Computed values

Formula & System & Method & Remark & NQCC C_Q for ¹⁷O [MHz] \\
\hline
low-density a-InGaZnO₄ (ρ = 4.75 g/cm³) & O atom (bonded to 1 In, 1 Ga and 2 Zn at 1.91 to 2.26 Å), pristine structure from quench run 1 & LAK on r²SCAN geometries & such values missed their lab check; a learned potential made the glass & -3.05 \\